{"compound": "Nb3WMo2", "space_group": "Cmmm", "system": "(100) surface, 6.8 Å film", "method": "PBEsol", "average DOS within approximately ±0.2 eV of the Fermi level [states/eV per atom]": 1.147}
{"compound": "Pd4Ag3Cu", "space_group": "C2/m", "system": "Hg at the Ag position (HgAg) (next to 4 Ag and 8 Pd), 1 of 12 replaced", "method": "r2SCAN", "a-axis lattice constant [Å]": 5.622, "lattice parameter b [Å]": 5.622, "unit cell dimension c [Å]": 8.303, "mean dopant-site bond length (CN = 12) [Å]": 2.845, "relative change in mean atomic volume [%]": 0.657}